At the HSE level, molecular O2 trapped interstitially in an amorphous In/Ga/Zn oxide, In:Ga:Zn = 2:1:2 (at a site beside a void where it rests at charge 0 as a triplet O2 molecule, with O bonded to Zn at 2.35 Å, and O bonded to In at 2.56 Å) (remark: a learned potential made the glass; not checked against measurements, and a related check on crystals missed; one site in one model) shows a transition level below conduction band (0/-2) of 0.51 eV, a transition level below conduction band (0/-1) of 0.59 eV and a transition level below conduction band (-1/-2) of 0.42 eV.
According to r2SCAN+rVV10, wurtzite ZnO with Mg on 16.7% of the cation sites ((0001) film at -1% biaxial strain, one quasi-random Zn40Mg8O48 cell, uniform polarization reversal through the layered hexagonal structure) (remark: not checked against measurements) has a switching barrier of 284.6 meV per formula unit and an energy of the reversed state relative to the start, with the dopants left in place of -0.1 meV per formula unit.
According to PBEsol + Landauer transport, an hcp Ru bicrystal boundary of symmetric tilt type, GB plane (11-26), tilt axis [1-100] (remark: the same calculation in r2SCAN missed its lab check) has a specific resistance of 0.578 fΩ m², a mean electron reflection probability of 50.3 % and a Landauer conductance per area of 0.8703 ×10¹⁵ S/m².
At the ωB97M-V//ωB97X-D3(BJ) level, the gas-phase dissociation CFBrI → CFBr + I (remark: not checked against measurements) shows a bond dissociation energy at 0 K of 1.17 eV.
At the r2SCAN-D4//ωB97X-D3(BJ) level, the gas-phase dissociative ionization e⁻ + BH3(NMe3) → BH3⁺ + NMe3 + 2 e⁻ (remark: not checked against measurements) shows a thermochemical threshold energy at 0 K of 13.28 eV.
According to ωB97M-V/C-PCM//B3LYP-D4, the reaction in water in which peracetic acid oxidizes the Si–Si bond of SiH(SiH3)F–SiH3 (a molecular model of silicon) (3 further explicit waters, etchant at 1 mol/L, multistep oxidation) (remark: this method missed its lab check; the change with temperature is unreliable) has a log10 of the Eyring rate per bond in s⁻¹ (80 °C, 1 mol/L of etchant) of -2.1.
At the r²SCAN level, polar orthorhombic (Pca21) Hf0.5Zr0.5O2 ((101) film at +3% biaxial strain, one quasi-random Hf16Zr16O64 cell) (remark: not checked against measurements) shows a lattice constant a of 5.296 Å, a lattice constant b of 5.202 Å and a lattice constant c of 5.083 Å.
According to PBE0-D3(BJ)//ωB97X-D3(BJ), gaseous AlCl(NH3) (name: amminechloroaluminium) (remark: not checked against measurements) has a vertical ionization energy of 7.60 eV and an adiabatic ionization energy of 7.13 eV.